According to PET-OMat-S (machine-learned potential), monoclinic NbCrCa2O6 (P21/c) (remark: not the ground state) has a volume of 12.0 Å3/atom.